GGA-PBEsol run on Ta2NbC3 in C2/m, (100) surface, 20.0 Å film finished: mean distance to the nearest neighbour = 2.178 Å, distance between the film's outermost nuclei = 17.88 Å, shortest distance between two atoms = 2.062 Å
PBE+D3 run on ordered AlAs₀.₅Sb₀.₅ in R3m, neutral arsenic vacancy, 28-atom cell (remark: doubtful: the moment doesn't fit the electron count, so bands are partly filled on this k-mesh) finished: net spin moment of the cell = 0.606 μB, largest spin moment on one atom = 0.140 μB